At the r2SCAN+rVV10 level, Na3Ga3SiSe8 (P-1, #2) shows a shear modulus of 10 GPa and a Young's modulus of 26 GPa.

Experiment gives Ca3SiO5 (phase not stated) a Young's modulus of 135 GPa. According to r²SCAN, monoclinic Ca3SiO5 (Cm, #8) has a shear modulus of 52 GPa and a Young's modulus of 129 GPa.

According to r²SCAN, CrSnF7 (C2221, #20) has a shear modulus of 37 GPa and a Young's modulus of 91 GPa.

According to r²SCAN, LiAlN (P-3m1, #164) has a shear modulus of 82 GPa and a Young's modulus of 197 GPa.